crystal & system & functional & ionization energy [eV] \\
\hline
KNa2P & (110) film, about 8 Å thick (on the ordered crystal's own axes), with Li for the outermost Na & LDA & 2.84 \\